According to r²SCAN+D3(BJ), ordered Sb2S1.5Se1.5 in Pmc2_1 has a volume per atom of 26 Å³ per atom.

According to r²SCAN, AsB3PSb in Cm has a volume per atom of 14 Å³ per atom.